Computed values

* monoclinic (P21/c) HfO2 with Mg on 6.25% of the cation sites and compensating vacancies on 3.12% of the O sites, clamped to the polar phase's (111) plane at 0% biaxial strain, in its own lowest orientation, one quasi-random Hf30Mg2O62 cell: LDA (remark: not checked against measurements; the monoclinic phase is strongly distorted) average low-frequency dielectric constant at constant strain 28.0, out-of-plane static dielectric constant at constant strain, long axis about 55° and twofold axis about 55° off the film normal, the normal lying in its acute angle 23.3, ε_∞ (mean) 4.89, smallest eigenvalue of the static ε_r tensor at zero strain change 17.4, middle eigenvalue of the static dielectric tensor at fixed strain 25.4, largest principal static relative permittivity ε^S 41.3
* HfO2 in the polar orthorhombic Pca2_1 phase, (011) film, biaxial in-plane strain of +1%: LDA (remark: not checked against measurements) average low-frequency dielectric constant at constant strain 21.9, low-frequency dielectric constant along the growth direction at constant strain 22.6, ε_∞ (mean) 5.15, ε_11^S (static, a = long axis) 19.8, clamped static relative permittivity along b 24.1, ε_cc(0) at fixed strain, c being the polar axis 21.8
* P21/c ZrO2 with 3.12% of the cations replaced by Ba, charge-balanced by O vacancies at 1.56% site concentration, on a (111) polar-phase template at +1% epitaxial strain, in its own energetically favored orientation, one Zr31BaO63 quasirandom configuration: LDA (remark: not checked against measurements) average low-frequency dielectric constant at constant strain 21.0, out-of-plane static permittivity at fixed strain, long axis about 55° and twofold axis about 55° from the film normal, with the normal inside the obtuse monoclinic angle 22.3, ε_∞ (mean) 5.47, smallest eigenvalue of the static ε_r tensor at zero strain change 18.9, middle eigenvalue of the static dielectric tensor at fixed strain 21.3, largest principal static relative permittivity ε^S 22.8
* Zr-doped monoclinic HfO2 (P21/c) with 50% of cation sites substituted, no applied stress, one SQS realization with cell contents Hf16Zr16O64: LDA average low-frequency dielectric constant at constant strain 18.5, smallest eigenvalue of the static ε_r tensor at zero strain change 15.0, middle eigenvalue of the static dielectric tensor at fixed strain 19.2, largest principal static relative permittivity ε^S 21.2
* cation-codoped polar orthorhombic Hf0.5Zr0.5O2 containing Y (6.25% of cation sites) and Ta (6.25% of cation sites), (001) layer biaxially strained by +2%, one Hf14Zr14Y2Ta2O64 quasirandom cell, no configurational averaging: r2SCAN (remark: not checked against measurements) average low-frequency dielectric constant at constant strain 27.8, low-frequency dielectric constant along the growth direction at constant strain 28.7, ε_∞ (mean) 4.85, ε_11^S (static, a = long axis) 21.8, clamped static relative permittivity along b 32.8, ε_cc(0) at fixed strain, c being the polar axis 28.7
* polar orthorhombic (Pca21) HfO2 with Ba on 3.12% of the cation sites and compensating vacancies on 1.56% of the O sites, (001) film at +1% biaxial strain, one quasi-random Hf31BaO63 cell: LDA (remark: not checked against measurements) average low-frequency dielectric constant at constant strain 22.4, low-frequency dielectric constant along the growth direction at constant strain 22.5, ε_∞ (mean) 5.13, ε_11^S (static, a = long axis) 20.3, clamped static relative permittivity along b 24.3, ε_cc(0) at fixed strain, c being the polar axis 22.5
* Be-substituted rocksalt MgO (5 Be_Mg per 16-f.u. cell), lowest-energy configuration found, zero stress, space group P1, pseudocubic axes a ≤ b ≤ c, single-domain response at 0 K and constant strain: r2SCAN+rVV10 with PBEsol's Born charges and ε∞ (remark: this method missed its lab check; the rock-salt cell is probably only metastable; r2SCAN+rVV10 misses the rise in permittivity seen in real (Be,Mg)O films) mean static relative permittivity 9.48, static κ along the a axis 9.29, b-axis static dielectric constant 9.38, static dielectric constant along c 9.78
* cation-codoped polar orthorhombic ZrO2 containing Al (6.25% of cation sites) and Ta (6.25% of cation sites), no applied stress, one SQS realization with cell contents Zr28Al2Ta2O64: PBEsol average low-frequency dielectric constant at constant strain 27.0, ε_11^S (static, a = long axis) 21.9, clamped static relative permittivity along b 29.5, ε_cc(0) at fixed strain, c being the polar axis 29.7
* cation-codoped polar orthorhombic HfO2 containing Y (12.5% of cation sites) and Ta (12.5% of cation sites), no applied stress, one SQS realization with cell contents Hf24Y4Ta4O64: PBEsol average low-frequency dielectric constant at constant strain 23.8, ε_11^S (static, a = long axis) 21.2, clamped static relative permittivity along b 26.5, ε_cc(0) at fixed strain, c being the polar axis 23.8
* cation-codoped polar orthorhombic HfO2 containing Al (6.25% of cation sites) and Ta (6.25% of cation sites), (001) layer biaxially strained by 0%, one Hf28Al2Ta2O64 quasirandom cell, no configurational averaging: PBEsol (remark: not checked against measurements) average low-frequency dielectric constant at constant strain 23.0, low-frequency dielectric constant along the growth direction at constant strain 23.9, ε_∞ (mean) 5.13, ε_11^S (static, a = long axis) 19.8, clamped static relative permittivity along b 25.4, ε_cc(0) at fixed strain, c being the polar axis 23.9
* monoclinic Hf0.5Zr0.5O2, space group P21/c, on a (011) polar-phase template at +2% epitaxial strain, in its own energetically favored orientation, one Hf16Zr16O64 quasirandom configuration: LDA (remark: not checked against measurements) average low-frequency dielectric constant at constant strain 20.3, static permittivity normal to the film (at fixed strain, with its long axis at about 45° to the film's normal, its twofold axis in the film's plane and the normal within its obtuse angle) 21.6, ε_∞ (mean) 5.38, smallest eigenvalue of the static ε_r tensor at zero strain change 18.2, middle eigenvalue of the static dielectric tensor at fixed strain 20.7, largest principal static relative permittivity ε^S 22.0
* Hf0.5Zr0.5O2:Ba (Pca2₁, 3.12% cation-site substitution, 1.56% of O sites vacant for charge balance), (111) layer biaxially strained by -1%, one Zr16Hf15BaO63 quasirandom cell, no configurational averaging: PBEsol (remark: not checked against measurements) average low-frequency dielectric constant at constant strain 23.9, low-frequency dielectric constant along the growth direction at constant strain 24.8, ε_∞ (mean) 5.31, ε_11^S (static, a = long axis) 21.2, clamped static relative permittivity along b 25.3, ε_cc(0) at fixed strain, c being the polar axis 25.3
* Pca21-phase ZrO2 doped with 3.12% Ga and 3.12% Sc (cation-site basis) and containing 1.56% compensating O vacancies (O-site basis), no applied stress, one SQS realization with cell contents Zr30GaScO63: LDA average low-frequency dielectric constant at constant strain 25.6, ε_11^S (static, a = long axis) 21.5, clamped static relative permittivity along b 26.3, ε_cc(0) at fixed strain, c being the polar axis 29.0
* lutetium and tantalum co-doped tetragonal-phase HfO2 (P42/nmc), at 3.12% and 3.12% of cation sites, respectively, no applied stress, one SQS realization with cell contents Hf30LuTaO64: LDA (remark: the same calculation in r2SCAN+rVV10 missed its lab check; the cell is held, and may deform if free; functionals disagree widely) average low-frequency dielectric constant at constant strain 62.7, smallest eigenvalue of the static ε_r tensor at zero strain change 18.9, middle eigenvalue of the static dielectric tensor at fixed strain 81.1, largest principal static relative permittivity ε^S 88.2
* ZrO2:Gd (Pca2₁, 12.5% cation-site substitution, 3.12% of O sites vacant for charge balance), no applied stress, one SQS realization with cell contents Zr28Gd4O62: r2SCAN+rVV10 (remark: a more distorted form of the stress-free polar phase is lower) average low-frequency dielectric constant at constant strain 26.7, ε_11^S (static, a = long axis) 20.8, clamped static relative permittivity along b 26.1, ε_cc(0) at fixed strain, c being the polar axis 33.1
* monoclinic (P21/c) ZrO2 with La on 6.25% of the cation sites and compensating vacancies on 1.56% of the O sites, clamped to the polar phase's (001) plane at +3% biaxial strain, in its own lowest orientation, one quasi-random Zr30La2O63 cell: r2SCAN (remark: not checked against measurements) average low-frequency dielectric constant at constant strain 21.7, static permittivity normal to the film at fixed strain, with its long axis in the film's plane and its twofold axis in the film's plane 23.8, ε_∞ (mean) 4.79, smallest eigenvalue of the static ε_r tensor at zero strain change 18.6, middle eigenvalue of the static dielectric tensor at fixed strain 22.7, largest principal static relative permittivity ε^S 23.8
* perovskite compound SrTiO3, -0.5% biaxially strained (001) film, I4/mcm structure, pseudo-cubic axes a ≤ b, single-domain fixed-strain response at 0 K: LDA (remark: the same calculation in r2SCAN+rVV10 missed its lab check; a very soft mode makes the permittivity uncertain normal to the film; functionals disagree over twofold along one direction; functionals disagree on whether it's polar; omits the quantum motion that keeps real SrTiO3 non-polar) mean static relative permittivity 600, static ε_r perpendicular to the film surface 940, static κ along the a axis 425, b-axis static dielectric constant 425, static dielectric constant along c 940
* HfO2:Zr in the polar orthorhombic phase at 50% cation substitution, the dopants filling adjacent (010) cation planes in turn, Hf16Zr16O64 cell at its equilibrium lattice parameters: LDA average low-frequency dielectric constant at constant strain 22.8, ε_11^S (static, a = long axis) 20.1, clamped static relative permittivity along b 25.1, ε_cc(0) at fixed strain, c being the polar axis 23.2
* cation-codoped polar orthorhombic Hf0.5Zr0.5O2 containing Lu (12.5% of cation sites) and Ta (12.5% of cation sites), no applied stress, one SQS realization with cell contents Hf12Zr12Lu4Ta4O64: r2SCAN average low-frequency dielectric constant at constant strain 24.3, ε_11^S (static, a = long axis) 21.2, clamped static relative permittivity along b 26.8, ε_cc(0) at fixed strain, c being the polar axis 25.0
* P21/c HfO2 with 6.25% of the cations replaced by Nd, charge-balanced by O vacancies at 1.56% site concentration, on a (001) polar-phase template at -2% epitaxial strain, in its own energetically favored orientation, one Hf30Nd2O63 quasirandom configuration: LDA (remark: not checked against measurements) average low-frequency dielectric constant at constant strain 17.1, zero-frequency out-of-plane permittivity, strain-clamped, with the long axis along the film normal and an in-plane twofold axis 14.8, ε_∞ (mean) 5.01, smallest eigenvalue of the static ε_r tensor at zero strain change 14.6, middle eigenvalue of the static dielectric tensor at fixed strain 17.8, largest principal static relative permittivity ε^S 19.0
* Ce-substituted Hf0.5Zr0.5O2 with the tetragonal P42/nmc structure and an Ce cation fraction of 6.25%, on a (001) polar-phase template at -1% epitaxial strain, in its own energetically favored orientation, one Hf15Zr15Ce2O64 quasirandom configuration: LDA (remark: the same calculation in r2SCAN+rVV10 missed its lab check) average low-frequency dielectric constant at constant strain 42.9, static κ normal to the film at fixed strain, in-plane fourfold axis 54.1, smallest eigenvalue of the static ε_r tensor at zero strain change 20.7, middle eigenvalue of the static dielectric tensor at fixed strain 53.0, largest principal static relative permittivity ε^S 54.9
* La,Gd-codoped m-HfO2 (P21/c), 6.25% La and 6.25% Gd per cation site, compensating V_O on 3.12% of O sites, no applied stress, one SQS realization with cell contents Hf28La2Gd2O62: r2SCAN average low-frequency dielectric constant at constant strain 19.1, smallest eigenvalue of the static ε_r tensor at zero strain change 16.2, middle eigenvalue of the static dielectric tensor at fixed strain 19.9, largest principal static relative permittivity ε^S 21.1
* Gd,Ga-codoped m-ZrO2 (P21/c), 3.12% Gd and 3.12% Ga per cation site, compensating V_O on 1.56% of O sites, no applied stress, one SQS realization with cell contents Zr30GdGaO63: r2SCAN+rVV10 average low-frequency dielectric constant at constant strain 19.8, smallest eigenvalue of the static ε_r tensor at zero strain change 16.9, middle eigenvalue of the static dielectric tensor at fixed strain 20.7, largest principal static relative permittivity ε^S 21.8
* P42/nmc tetragonal ZrO2, Sm on 6.25% of cation sites, compensating O vacancies on 1.56% of O sites, no applied stress, one SQS realization with cell contents Zr30Sm2O63: r2SCAN+rVV10 (remark: this method missed its lab check) average low-frequency dielectric constant at constant strain 42.1, smallest eigenvalue of the static ε_r tensor at zero strain change 21.5, middle eigenvalue of the static dielectric tensor at fixed strain 51.8, largest principal static relative permittivity ε^S 53.0